formula & space group & case & experimental value & functional & remark & result \\
\hline
As$_4$S$_2$OSe$_3$ & - & isolated sheet & - & PBE & doubtful & conduction band minimum below the vacuum level 4.19 eV \\
2H-SnS$_2$ & - & isolated sheet, 2-layer slab & SnS2 (P-3m1): band gap 2.27 eV (monolayer) & HSEsol & - & theoretical energy gap 2.28 eV \\
hafnium titanium nitride HfTiN$_2$ & P$\bar{6}$m2 & (11$\bar{2}$0) surface, film 6.1 angstroms in thickness & - & PBE & - & work function Φ 3.77 eV \\
Sn$_2$GeSi & R3m & (11$\bar{2}$0) surface, film thickness: 8.6 Å, termination: H & - & r2SCAN & - & ionization potential 4.71 eV \\
scandium cobalt silicide ScCoSi & Pnma & (0 1 0) surface, film 7.9 angstroms in thickness & - & LDA & - & work function Φ 4.38 eV \\
SiO$_2$ & - & (0001)-oriented slab, approximately 7 Å thick, with S on the outermost O sites & - & HSE06@PBE & - & ionization potential 7.98 eV \\
tin platinum sulfide SnPtS$_4$ & Imma & - & - & PBEsol & - & ΔH$_f$ -0.45 eV per atom \\
Ti & P6/mmm & (11$\bar{2}$0) surface, film 11.3 angstroms in thickness & Ti (hcp, P63/mmc): work function 4.33 eV & PW91 & - & work function Φ 3.75 eV \\
Al$_2$GeSiO$_7$ & Cm & (0 1 0) surface, film 11.8 angstroms in thickness & - & LDA & doubtful: it includes the strain energy of another functional's geometry & E$_{surf}$ 2.04 J/m2 \\
intermetallic Ru$_3$Pt & Imm2 & neutral Pt-site vacancy (V$_\text{Pt}$), 36-atom simulation cell, Ru-rich chemical potentials & - & PBEsol & - & ΔE$_f$ 2.51 eV \\
Mo$_2$SeTe$_3$ & Pm & Bi at the Te position (Bi$_\text{Te}$) (site 3 of 6), 8.33% Bi doping & - & r2SCAN+D3(BJ) & - & lattice parameter a 6.255 Å; length of lattice vector b 3.418 Å; unit cell dimension c 13.62 Å; average distance from the dopant site to its 3 nearest neighbors 2.842 Å; per-atom volume change ΔV/V$_0$ -0.560 % \\
hafnium nickel silicide HfNi$_2$Si$_2$ & I4/mmm & (1 0 0) surface, film 5.6 angstroms in thickness & - & PBE & doubtful: it includes the strain energy of another functional's geometry & E$_{surf}$ 2.24 J/m2 \\
GeSe$_2$ & P$\bar{3}$m1 & isolated sheet, 4-layer slab & - & PBE+D3(BJ) & - & work function Φ 5.54 eV \\
thorium chromium silicide ThCr$_2$Si$_2$ & I4/mmm & neutral H interstitial (H$_\text{i}$), 25-atom supercell, referenced to the pure elements & - & r2SCAN & doubtful: it includes the strain energy of another functional's geometry & ΔE$_f$ 0.65 eV \\
sodium zinc arsenide NaZnAs & P4/nmm & (1 0 0) surface, film 8.2 angstroms in thickness & - & vdW-DF-cx & - & theoretical energy gap 0.41 eV \\
titanium tungsten silicide TiWSi$_4$ & F222 & (1 1 0) surface, film 6.0 angstroms in thickness & - & LDA & - & work function Φ 4.52 eV \\
indium aluminum nitride In$_3$AlN$_4$ & Pm & neutral N-site vacancy (V$_\text{N}$) (site 3 of 4), 32-atom supercell, referenced to the pure elements & - & PBE & - & ΔE$_f$ 1.92 eV \\
intermetallic NiCuAl$_3$ & P3m1 & Cd at the Al position (Cd$_\text{Al}$) (next to 6 Al, 2 Cu and 3 Ni), 1/18 substitution & - & PET-OMAD-S (machine-learned potential) & - & substitutional energy 0.77 eV \\
intermetallic PdAu$_2$Cu$_5$ & P4/mmm & Hg at the Au position (Hg$_\text{Au}$) (next to 12 Cu), 25% Hg doping & - & r2SCAN & - & average DOS within approximately ±0.4 eV of the Fermi level 0.260 states/eV per atom \\
calcium nitride Ca$_2$N & R$\bar{3}$m & - & - & r2SCAN & - & average DOS within approximately ±0.2 eV of the Fermi level 0.267 states/eV per atom; average v$_F$ 5.171 10⁵ m/s \\
Al$_2$PSb & P3m1 & (11$\bar{2}$0) surface, film 4.1 angstroms in thickness & - & HSE06@PBE & - & theoretical energy gap 2.35 eV \\
In$_4$SbP$_3$ & P$\bar{4}$3m & - & - & LDA & - & cell volume per atom 27.1 A^3/atom \\
hafnium sulfide Hf$_3$S$_4$ & C2/m & (0 0 1) surface, film 16.9 angstroms in thickness & - & PET-MAD-S 1.6 (machine-learned potential) & - & E$_{surf}$ 0.56 J/m2 \\
magnesium cadmium zinc oxide MgCdZn$_4$O$_6$ & Cm & (0 1 0) surface, film 10.0 angstroms in thickness & - & PBE & - & theoretical lowest direct band-gap energy E$_{dir}$ 1.367 eV \\